DFT results

## Ca2Li2SiTe (space group No. 26)
r²SCAN results
magnetic moment per atom: 0.00 μB per atom

## cryolite-type Cl6Na3Sc
HSE06 results
computed band gap: 5.62 eV

## CuSbSr (space group No. 194)
r²SCAN results
crystal density: 5.79 g/cc
signed distance to the hull of all other phases (positive above): -55 meV per atom
crystal binding energy relative to isolated atoms: 3.58 eV/atom

## B5CP5Si (space group No. 156)
r²SCAN+rVV10 results
magnetic moment per atom: 0.00 μB per atom

## Nb4Al4Si4C11 (space group R-3m), ion: Cu, by: interstitial, directions: 1
a learned potential (on structures that it relaxed and DFT didn't) results
MLFF-predicted migration energy Em of Cu_i along the easiest route: 0.58 eV

## MoB2 (space group R-3m), (11-23) surface
r²SCAN results
surface energy σ: 2.96 J/m2

## IrNi2Pt5Si8 (space group No. 8), spin polarisation off
r²SCAN results
crystal density: 11.03 g/cc
N(EF): 0.204 per eV per atom

## GeSb2Se4 (space group R3m)
r²SCAN+rVV10 results
bulk modulus B0: 37 GPa

## Ag3Au2Mn (space group No. 12)
r²SCAN results
magnetic moment per atom: 0.00 μB per atom

## IrSiV (space group No. 216)
r²SCAN results
modulus of rigidity (G): 89 GPa
elastic modulus: 234 GPa

## Cu6Sn5 (space group No. 15), (010) slab
RPBE results
surface energy σ: 0.59 J/m2

## BiZn6InSn4O6 (space group Cm)
r²SCAN+rVV10 results
mean atomic volume: 17.3 Å³/atom

## Tb6ThSe8 (space group C2/m)
r²SCAN results
remark: 4f moments left out
magnetic moment per atom: 0.00 μB per atom

## monoclinic O4Pr2SiTe
HSE06 results
remark: 4f levels left out
computed minimum direct band gap: 2.52 eV
computed energy gap including spin-orbit interaction: 2.39 eV

## BHfIn (space group No. 164), (0001) slab
r²SCAN results
surface energy σ: 0.36 J/m2

## Heusler AlFe2V, (111) slab, spin polarisation off
r²SCAN results
remark: may be polar
surface energy σ: 3.91 J/m2